First-principles data

1. sinoite (Si2N2O), complex of an aluminum-on-silicon substitution and a phosphorus-on-silicon substitution (AlSi–PSi), charge-state-specific ground-state geometry: HSE06 hybrid DFT (remark: the supercell may bias an open shell's anisotropy; not checked against measurements) formation energy shift per percent of tensile biaxial (001) strain, q = +1, at EF = EV 12 meV/%, dE_f/dε (uniaxial stress ∥ [100], tensile ε > 0, q = +1, EF = E_VBM) -4 meV/%
2. interstitial H near the interface of amorphous Al2O3 on SnO(001), 0.4 Å into the amorphous Al2O3 from interface 1, bonded to 1 O at charge +1, bonded to 1 Sn at charge -1: HISS (remark: one site in one model; shallow levels aren't counted) stable charge state across the SnO band gap 1 e
3. gas-phase ligand exchange between TaF5 and SiCl(CH3)3 to form TaClF4 and SiF(CH3)3: PBE0-D3(BJ)//ωB97X-D3(BJ) (remark: not checked against measurements) activation enthalpy at 298 K relative to the separated reactants on the singlet surface 33.1 kJ mol⁻¹
4. Pt2Si (space group I4/mmm, tetragonal), freestanding 1.22-nm-thick (112)-oriented thin film, 6-layer slab: PBEsol on rescaled r²SCAN geometries (remark: not checked against measurements) excess energy with respect to bulk at 0 K 0.256 eV per atom, (E − E_bulk)/A at 0 K (A the nominal surface area) 1.63 J/m^2